A carbon–yttrium defect pair (C$_{O}$–Y$_{Zr}$) in monoclinic ZrO$_{2}$ (net charge +3, at the O lattice position having 3 Zr atoms 2.05 to 2.16 Å away) was studied in r2SCAN meta-GGA (remark: such values missed their lab check), where its defect-induced change in the 1s binding energy of one oxygen atom 3.3 Å from the center of the defect (initial-state model, relative to the perfect crystal) equals 0.56 eV, its initial-state O 1s ΔBE referenced to the defect-free host (1 atom, distance to defect center 3.4 Å, algebraic minimum over 2 nonequivalent sites at that distance) equals 0.44 eV, its initial-state O 1s core-level shift (CLS, binding-energy scale) from pristine bulk for one atom in the shell 3.4 Å from the defect center, higher in value of the shell's 2 site classes equals 0.68 eV, its defect-induced change in the 1s binding energy of one oxygen atom 3.5 Å from the center of the defect (initial-state model, relative to the perfect crystal) equals 0.60 eV, its defect-induced change in the 1s binding energy of one oxygen atom 3.7 Å from the center of the defect (initial-state model, relative to the perfect crystal) equals 0.36 eV and its defect-induced change in the 1s binding energy of one oxygen atom 4.2 Å from the center of the defect (initial-state model, relative to the perfect crystal) equals 0.68 eV.